Simulation summary

r²SCAN+U predicts that NiGeO2 (P21) has a ρ of 4.37 g/cm³ and an energy above the lowest-energy combination of other phases of 290 meV atom⁻¹.

r²SCAN gives Ca12Ti11Ge(BO3)24 (P-1) a ρ of 3.32 g/cm³, an energy above the lowest-energy combination of other phases of 4 meV atom⁻¹ and an atomization energy per atom of 6.60 eV/atom.

HSEsol predicts that Mg4RuIn8Sn3As16 (I-4m2) has a ρ of 5.17 g/cm³ and an energy above the lowest-energy combination of other phases of 102 meV atom⁻¹.

r²SCAN gives Be15GaSn16P32 (P-4) a ρ of 4.00 g/cm³, an energy above the lowest-energy combination of other phases of 18 meV atom⁻¹, an atomization energy per atom of 3.72 eV/atom and a density of states at the Fermi level of 0.10 per eV per atom.

r²SCAN gives SrMg9Ga3 (C2/m) a ρ of 2.98 g/cm³, an energy above the lowest-energy combination of other phases of 42 meV atom⁻¹, an atomization energy per atom of 2.12 eV/atom and a density of states at the Fermi level of 0.38 per eV per atom.

r²SCAN predicts that PdAu6Zn2 (P42/mnm) has a ρ of 15.93 g/cm³, an energy above the lowest-energy combination of other phases of 29 meV atom⁻¹, an atomization energy per atom of 3.24 eV/atom and a density of states at the Fermi level of 0.25 per eV per atom.

r²SCAN predicts that Fe5Al6 (Immm) has a ρ of 5.02 g/cm³, an energy above the lowest-energy combination of other phases of 48 meV atom⁻¹, an atomization energy per atom of 4.28 eV/atom and a density of states at the Fermi level of 0.40 per eV per atom.

r²SCAN gives Y6BiO12 (R-3) a ρ of 5.86 g/cm³, an energy above the lowest-energy combination of other phases of 19 meV atom⁻¹, an atomization energy per atom of 6.46 eV/atom and a density of states at the Fermi level of 0.44 per eV per atom.

r²SCAN predicts that LaHgGa (P-6m2) has a ρ of 8.94 g/cm³, an energy above the lowest-energy combination of other phases of 71 meV atom⁻¹, an atomization energy per atom of 3.04 eV/atom and a density of states at the Fermi level of 0.75 per eV per atom.

r²SCAN predicts that 211 MAX phase V2AlC has a ρ of 4.95 g/cm³, an atomization energy per atom of 5.73 eV/atom and a density of states at the Fermi level of 0.591 per eV per atom. In the lab, it shows a density of 4.81 g/cm³ (polycrystal).

r²SCAN gives CdInSbTe (Pmn21) a ρ of 5.61 g/cm³, an energy above the lowest-energy combination of other phases of 16 meV atom⁻¹ and an atomization energy per atom of 2.46 eV/atom.

r²SCAN+rVV10 predicts that La2W2O9 (P-1) has a ρ of 7.59 g/cm³ and an atomization energy per atom of 6.99 eV/atom.

r²SCAN gives V4W3Mo4 (C2/m) a ρ of 11.60 g/cm³, an energy above the lowest-energy combination of other phases of 15 meV atom⁻¹, an atomization energy per atom of 6.02 eV/atom and a density of states at the Fermi level of 0.51 per eV per atom.

r²SCAN gives Sc4NiCd3 (P4/mmm) a ρ of 5.92 g/cm³, an energy above the lowest-energy combination of other phases of 19 meV atom⁻¹, an atomization energy per atom of 3.34 eV/atom and a density of states at the Fermi level of 0.79 per eV per atom.

r²SCAN+U+rVV10 predicts that Mg2Ni2Ta2O9 (P-3c1) has a ρ of 7.03 g/cm³ and an energy above the lowest-energy combination of other phases of 22 meV atom⁻¹.

optB86b-vdW gives SbTeSe3 (P21/m) a ρ of 5.43 g/cm³, an energy above the lowest-energy combination of other phases of 102 meV atom⁻¹ and a density of states at the Fermi level of 0.36 per eV per atom.